A Mo atom occupying a Zr lattice site (Mo_Zr) (8-fold site) in Zr₅Si₃N (P6₃/mcm) (1/20 substitution) was studied in vdW-DF3-opt1, where its mean density of states in a window of roughly ±0.4 eV centred on E_F equals 0.411 states/eV per atom.